DFT results

When C₄HfNNbTaTi₂ [Imm2] is calculated with r2SCAN meta-GGA, the shear modulus μ is 209 GPa and the Young's modulus E is 503 GPa.
We ran r2SCAN meta-GGA on Be₂CdMgS₄ [P222₁] and found that its shear modulus μ is 36 GPa and its Young's modulus E is 92 GPa.
When GeLaPd₂ [Pnma] is calculated with r2SCAN meta-GGA, the shear modulus μ is 30 GPa and the Young's modulus E is 83 GPa.
When K₄Mo₃O₂₀W₃ [P2₁] is calculated with r2SCAN+U+rVV10, the shear modulus μ is 29 GPa and the Young's modulus E is 68 GPa.
We ran r2SCAN meta-GGA on ScPd5Si [P4/mmm] and found that its shear modulus μ is 70 GPa and its Young's modulus E is 184 GPa.
When C₈Nb₃Sc₆ [P3̄1m] is calculated with DFT (PBEsol), the shear modulus μ is 131 GPa and the Young's modulus E is 317 GPa.
When Cs₇SbTe₂ [P2₁/m] is calculated with r2SCAN+rVV10, the shear modulus μ is 5 GPa and the Young's modulus E is 13 GPa.
We ran r2SCAN meta-GGA on As₂BaCo₈Ge₃Mn₃ [P4/mmm] and found that its shear modulus μ is 72 GPa and its Young's modulus E is 180 GPa.
We ran r2SCAN+rVV10 on Ga₇Te₁₀ [R32] and found that its shear modulus μ is 18 GPa and its Young's modulus E is 43 GPa.
When InO₆Sc₃ [R3] is calculated with r2SCAN meta-GGA, the shear modulus μ is 82 GPa and the Young's modulus E is 214 GPa.
We ran r2SCAN+rVV10 on BrClP₂Zn₄ [I4̄2m] and found that its shear modulus μ is 24 GPa and its Young's modulus E is 63 GPa.
We ran r2SCAN+rVV10 on K₂Sc₆Te₉ [P6₃/mcm] and found that its shear modulus μ is 20 GPa and its Young's modulus E is 51 GPa.
We ran r2SCAN+rVV10 on Cd₂HgRb₂Te₄ [Ibam] and found that its shear modulus μ is 8 GPa and its Young's modulus E is 21 GPa.
When Li2V4O11 [P-1] is calculated with r2SCAN+U+rVV10, the shear modulus μ is 12 GPa and the Young's modulus E is 31 GPa.
When C₂PbTi₃ [P6₃/mmc] is calculated with r2SCAN meta-GGA, the shear modulus μ is 104 GPa and the Young's modulus E is 256 GPa.
We ran r2SCAN meta-GGA on Ge₃ScZr₄ [I4/mcm] and found that its shear modulus μ is 59 GPa and its Young's modulus E is 153 GPa.